{"compound": "rhombohedral BiAlO₃(11-20) slab", "space_group": "R3c", "system": "slab thickness = 10.7 Å", "method": "PBE+D4", "conduction band minimum below the vacuum level [eV]": 3.81}
{"compound": "SnPtSe₄", "space_group": "C2/m", "system": "freestanding sheet, layer count 2", "method": "DFT-PBE", "ionization potential (IP) [eV]": 5.35}
{"compound": "B1 scandium nitride(110) slab", "system": "slab thickness = 15.8 Å", "method": "DFT-PBEsol", "calculated electronic band gap [eV]": 0.00, "experiment": "bulk ScN (Fm-3m): band gap = 0.9 eV"}
{"compound": "Al₃GaP₂As₂", "space_group": "Pm", "method": "vdW-DF", "volume per atom [Å³/atom]": 23.2}